[GGA-PBEsol] NiSi (No. 62), Sb randomly substituted for Si, 12.0 per 100 lattice sites, or 24% of the Si sites (remark: a cell changed shape, which a film might not allow): typical Sb–Sb nearest-neighbor distance = 3.18 Å, typical interatomic distance from antimony to the closest silicon atom = 2.93 Å, typical interatomic distance from antimony to the closest nickel atom = 2.45 Å, typical Si–Si nearest-neighbor distance = 2.75 Å, typical interatomic distance from silicon to the closest nickel atom = 2.28 Å, typical Ni–Ni nearest-neighbor distance = 2.56 Å
[GGA-PBEsol] Rh (No. 225), Sb randomly substituted for Rh, 2.9 per 100 lattice sites: typical Sb–Sb nearest-neighbor distance = 4.20 Å, typical interatomic distance from antimony to the closest rhodium atom = 2.68 Å, typical Rh–Rh nearest-neighbor distance = 2.65 Å